Computed values

According to r²SCAN, the potassium iron ruthenium sulfide K2FeRuS6 [R3m, #160] has a G_Hill of 16.74 GPa, a VRH Young's modulus of 43.49 GPa, an energy of mixing ΔE_mix (reference states: KRuS3 and KFeS3, both in space group R-3m) of 0.812 meV atom⁻¹, a Poisson's ratio from the Hill-averaged bulk and shear moduli of 0.299, an aggregate compressional wave velocity V_P of 4.267 km s⁻¹ and a transverse elastic wave velocity in the polycrystal of 2.284 km s⁻¹. At the PET-OMat-S (machine-learned potential) level, the nickel platinum sulfide NiPt3S4 [Fmmm, #69] shows a G_Hill of 36.47 GPa, a VRH Young's modulus of 99.39 GPa, a highest Γ-point phonon frequency of the simulation cell of 443.1 1/cm, an energy of mixing ΔE_mix (reference states: PtS and NiS, both in space group P42/mmc) of 12.25 meV atom⁻¹, a Poisson's ratio from the Hill-averaged bulk and shear moduli of 0.363 and an aggregate compressional wave velocity V_P of 4.383 km s⁻¹. At the Stillinger-Weber (force field) level, Cd3HgSe4 [Amm2] shows a G_Hill of 27.82 GPa, a VRH Young's modulus of 71.03 GPa, a Poisson's ratio from the Hill-averaged bulk and shear moduli of 0.277, an aggregate compressional wave velocity V_P of 3.760 km s⁻¹, a transverse elastic wave velocity in the polycrystal of 2.089 km s⁻¹ and an elastic Debye temperature θ_D of 228.7 K. At the GGA-PBEsol level, the gallium vanadium oxide Ga2V2O7 [C2/m, #12] shows a G_Hill of 55.97 GPa, a VRH Young's modulus of 150.2 GPa, a largest atomic spin magnetic moment of 0.758 μB, a Poisson's ratio from the Hill-averaged bulk and shear moduli of 0.342, an aggregate compressional wave velocity V_P of 7.104 km s⁻¹ and a transverse elastic wave velocity in the polycrystal of 3.480 km s⁻¹. At the SevenNet-l3i5 (machine-learned potential) level, the Ca-Zn-Bi compound CaZn2Bi2 [P-3m1, #164] shows a G_Hill of 6.34 GPa, a VRH Young's modulus of 17.90 GPa, a stiffness matrix element C11 of 49.22 GPa, a stiffness matrix element C12 of 29.78 GPa, a stiffness matrix element C13 of 29.65 GPa and a stiffness matrix element C33 of 32.87 GPa. According to r²SCAN, CrTiCN [P4mm, #99] (remark: doubtful) has a G_Hill of 180.9 GPa, a VRH Young's modulus of 438.9 GPa, a stiffness matrix element C11 of 501.5 GPa, a stiffness matrix element C12 of 154.1 GPa, a stiffness matrix element C13 of 116.1 GPa and a stiffness matrix element C33 of 515.9 GPa. At the SevenNet-l3i5 (machine-learned potential) level, the gallium tin arsenide GaSn2As [I-42d, #122] shows a G_Hill of 6.85 GPa, a VRH Young's modulus of 19.35 GPa, a stiffness matrix element C11 of 47.47 GPa, a stiffness matrix element C12 of 31.92 GPa, a stiffness matrix element C13 of 32.04 GPa and a stiffness matrix element C33 of 48.93 GPa. According to GGA-PBEsol, the radium sulfide RaS2 [C2/c, #15] has a G_Hill of 10.84 GPa, a VRH Young's modulus of 29.56 GPa, a Poisson's ratio from the Hill-averaged bulk and shear moduli of 0.364, an aggregate compressional wave velocity V_P of 3.100 km s⁻¹, a transverse elastic wave velocity in the polycrystal of 1.434 km s⁻¹ and an elastic Debye temperature θ_D of 154.0 K. At the MACE-MPA-0 (machine-learned potential) level, the Ta-W-Al compound Ta2WAl [P4/mmm, #123] shows a G_Hill of 78.24 GPa, a VRH Young's modulus of 208.6 GPa, a stiffness matrix element C11 of 309.8 GPa, a stiffness matrix element C12 of 191.2 GPa, a stiffness matrix element C13 of 149.1 GPa and a stiffness matrix element C33 of 287.8 GPa. At the PET-MAD-S 1.6 (machine-learned potential) level, Sr3Cu2In4 [C2/m] shows a G_Hill of 24.06 GPa, a VRH Young's modulus of 59.85 GPa, a Poisson's ratio from the Hill-averaged bulk and shear moduli of 0.244, an aggregate compressional wave velocity V_P of 3.507 km s⁻¹, a transverse elastic wave velocity in the polycrystal of 2.041 km s⁻¹ and an elastic Debye temperature θ_D of 224.3 K. At the PET-OMAD-S (machine-learned potential) level, the hafnium niobium aluminum carbide Hf4Nb2Al3C3 [C2/c, #15] shows a G_Hill of 94.40 GPa, a VRH Young's modulus of 230.8 GPa and a Poisson's ratio from the Hill-averaged bulk and shear moduli of 0.222. According to SevenNet-l3i5 (machine-learned potential), Mg5Ga4Al4 [I4/m] has a G_Hill of 11.39 GPa, a VRH Young's modulus of 31.74 GPa, a stiffness matrix element C11 of 69.16 GPa, a stiffness matrix element C12 of 37.54 GPa, a stiffness matrix element C13 of 42.67 GPa and a stiffness matrix element C33 of 64.78 GPa. At the GFN1-xTB (tight binding) level, wurtzite AlAs shows a G_Hill of 27.53 GPa, a VRH Young's modulus of 72.69 GPa, a stiffness matrix element C11 of 106.5 GPa, a stiffness matrix element C12 of 54.29 GPa, a stiffness matrix element C13 of 37.78 GPa and a stiffness matrix element C33 of 134.4 GPa. In the lab, AlAs (F-43m) shows a shear modulus of 44 GPa and a Young's modulus of 116 GPa. According to PET-MAD-S 1.6 (machine-learned potential), ordered Pb2CdTe2.5Se0.5 [C2/m, #12] has a G_Hill of 18.39 GPa, a VRH Young's modulus of 48.02 GPa, a highest Γ-point phonon frequency of the simulation cell of 125.1 1/cm, a Poisson's ratio from the Hill-averaged bulk and shear moduli of 0.305, an aggregate compressional wave velocity V_P of 2.927 km s⁻¹ and a transverse elastic wave velocity in the polycrystal of 1.549 km s⁻¹. According to GGA-PBEsol, the beryllium silver tin sulfide BeAg2SnS4 [I-42m, #121] has a G_Hill of 22.41 GPa, a VRH Young's modulus of 60.76 GPa, a stiffness matrix element C11 of 82.87 GPa, a stiffness matrix element C12 of 60.68 GPa and a stiffness matrix element C13 of 61.23 GPa. According to PET-OMat-S (machine-learned potential), Ru5Ni6Co [Immm] has a G_Hill of 103.5 GPa, a VRH Young's modulus of 268.9 GPa, a highest Γ-point phonon frequency of the simulation cell of 246.8 1/cm, a Poisson's ratio from the Hill-averaged bulk and shear moduli of 0.299, an aggregate compressional wave velocity V_P of 5.873 km s⁻¹ and a transverse elastic wave velocity in the polycrystal of 3.143 km s⁻¹. At the PET-OMAD-S (machine-learned potential) level, the Sr-Y-In compound SrY3In2 [Pmc2_1, #26] shows a G_Hill of 22.85 GPa, a VRH Young's modulus of 57.68 GPa, a Poisson's ratio from the Hill-averaged bulk and shear moduli of 0.262, an aggregate compressional wave velocity V_P of 3.569 km s⁻¹, a transverse elastic wave velocity in the polycrystal of 2.026 km s⁻¹ and an elastic Debye temperature θ_D of 218.2 K. At the rVV10 level, SbTeBr [P3m1, #156] shows a G_Hill of 14.48 GPa, a VRH Young's modulus of 36.91 GPa, a stiffness matrix element C11 of 56.65 GPa, a stiffness matrix element C12 of 16.70 GPa, a stiffness matrix element C13 of 17.57 GPa and a stiffness matrix element C33 of 34.87 GPa. At the PET-OMat-S (machine-learned potential) level, the Sr-Ni-Sn compound Sr2Ni6Sn [C2/m, #12] shows a G_Hill of 26.61 GPa, a VRH Young's modulus of 71.66 GPa, a highest Γ-point phonon frequency of the simulation cell of 235.3 1/cm, a Poisson's ratio from the Hill-averaged bulk and shear moduli of 0.346, an aggregate compressional wave velocity V_P of 4.032 km s⁻¹ and a transverse elastic wave velocity in the polycrystal of 1.955 km s⁻¹. At the GGA-PBEsol level, ordered Ba1.5Sr1.5GeO [R-3m, #166] shows a G_Hill of 33.60 GPa, a VRH Young's modulus of 81.15 GPa, a stiffness matrix element C11 of 90.43 GPa, a stiffness matrix element C12 of 22.97 GPa, a stiffness matrix element C13 of 25.27 GPa and a stiffness matrix element C33 of 88.25 GPa. At the MACE-MPA-0 (machine-learned potential) level, Ti5Cr2C2N5 [R3m, #160] shows a G_Hill of 149.7 GPa, a VRH Young's modulus of 373.3 GPa, a stiffness matrix element C11 of 446.6 GPa, a stiffness matrix element C12 of 146.9 GPa, a stiffness matrix element C13 of 155.4 GPa and a stiffness matrix element C33 of 406.0 GPa. According to PET-OMat-S (machine-learned potential), Ag2Al6As3PTe4 [Fmm2] has a G_Hill of 20.95 GPa, a VRH Young's modulus of 55.60 GPa, a highest Γ-point phonon frequency of the simulation cell of 387.1 1/cm, an energy of mixing ΔE_mix (reference states: AgAl3As2Te2 and AgAl3P2Te2, both in space group P-4m2) of 0.756 meV atom⁻¹, a Poisson's ratio from the Hill-averaged bulk and shear moduli of 0.327 and an aggregate compressional wave velocity V_P of 4.294 km s⁻¹. According to PET-MAD-S 1.6 (machine-learned potential), InGaAlAs3 [P3m1] has a G_Hill of 33.34 GPa, a VRH Young's modulus of 84.82 GPa, a stiffness matrix element C11 of 112.0 GPa, a stiffness matrix element C12 of 39.21 GPa, a stiffness matrix element C13 of 33.07 GPa and a stiffness matrix element C33 of 123.4 GPa. At the PET-OMat-S+D3(BJ) (machine-learned potential) level, ordered Hg0.2Zn0.5Cd0.3S0.2Te0.8 [P1, #1] shows a G_Hill of 18.20 GPa, a VRH Young's modulus of 48.35 GPa, a highest Γ-point phonon frequency of the simulation cell of 289.4 1/cm, an energy of mixing ΔE_mix (reference states: HgZn4STe4 and HgCd4STe4, both in space group I-4) of 2.324 meV atom⁻¹, a Poisson's ratio from the Hill-averaged bulk and shear moduli of 0.328 and an aggregate compressional wave velocity V_P of 3.412 km s⁻¹. At the SevenNet-0 (machine-learned potential) level, BaNi3P2 [C2/m] shows a G_Hill of 29.75 GPa, a VRH Young's modulus of 80.80 GPa, a Poisson's ratio from the Hill-averaged bulk and shear moduli of 0.358, an aggregate compressional wave velocity V_P of 4.706 km s⁻¹, a transverse elastic wave velocity in the polycrystal of 2.215 km s⁻¹ and an elastic Debye temperature θ_D of 287.9 K. At the AM05 level, the cesium indium bismuth hydride CsInBiH [P3m1, #156] shows a G_Hill of 10.49 GPa, a VRH Young's modulus of 26.42 GPa, a stiffness matrix element C11 of 45.61 GPa, a stiffness matrix element C12 of 16.59 GPa, a stiffness matrix element C13 of 8.86 GPa and a stiffness matrix element C33 of 20.66 GPa. At the GGA-PBEsol level, ordered CdSn0.5Ge0.5P0.5Sb1.5 [P1, #1] shows a G_Hill of 21.46 GPa, a VRH Young's modulus of 56.22 GPa, a highest Γ-point phonon frequency of the simulation cell of 321.7 1/cm, an energy of mixing ΔE_mix (reference states: Cd2Sn2PSb3 and Cd2Ge2PSb3, both in space group C2) of 2.991 meV atom⁻¹, a Poisson's ratio from the Hill-averaged bulk and shear moduli of 0.310 and an aggregate compressional wave velocity V_P of 3.731 km s⁻¹. At the MACE-MPA-0 (machine-learned potential) level, CaMgIn [P4/nmm] shows a G_Hill of 15.35 GPa, a VRH Young's modulus of 39.79 GPa, a stiffness matrix element C11 of 40.51 GPa, a stiffness matrix element C12 of 29.35 GPa, a stiffness matrix element C13 of 24.51 GPa and a stiffness matrix element C33 of 56.96 GPa. According to SevenNet-l3i5 (machine-learned potential), the tantalum manganese silicide Ta4MnSi [P4/mcc, #124] has a G_Hill of 43.34 GPa, a VRH Young's modulus of 121.0 GPa, a stiffness matrix element C11 of 255.6 GPa, a stiffness matrix element C12 of 190.7 GPa, a stiffness matrix element C13 of 167.3 GPa and a stiffness matrix element C33 of 214.7 GPa. At the SevenNet-l3i5 (machine-learned potential) level, the Nb-Cr-Mn-Ru compound Nb2CrMn3Ru6 [C2/m, #12] shows a G_Hill of 59.45 GPa, a VRH Young's modulus of 161.9 GPa, a highest Γ-point phonon frequency of the simulation cell of 233.1 1/cm, an energy of mixing ΔE_mix (reference states: NbMnRu2 and CrMnRu2, both in space group P4/mmm) of -2.167 meV atom⁻¹, a Poisson's ratio from the Hill-averaged bulk and shear moduli of 0.361 and an aggregate compressional wave velocity V_P of 5.306 km s⁻¹. At the PET-MAD-S 1.6 (machine-learned potential) level, the Zr-Ta-Ru compound ZrTa5Ru6 [P2/m, #10] shows a G_Hill of 53.88 GPa, a VRH Young's modulus of 148.1 GPa, a Poisson's ratio from the Hill-averaged bulk and shear moduli of 0.374, an aggregate compressional wave velocity V_P of 4.403 km s⁻¹, a transverse elastic wave velocity in the polycrystal of 1.973 km s⁻¹ and an elastic Debye temperature θ_D of 262.8 K. According to GGA-PBEsol, AlIn2N2P [Imm2, #44] has a G_Hill of 51.77 GPa, a VRH Young's modulus of 135.4 GPa, a Poisson's ratio from the Hill-averaged bulk and shear moduli of 0.307, an aggregate compressional wave velocity V_P of 5.934 km s⁻¹, a transverse elastic wave velocity in the polycrystal of 3.130 km s⁻¹ and an elastic Debye temperature θ_D of 409.0 K.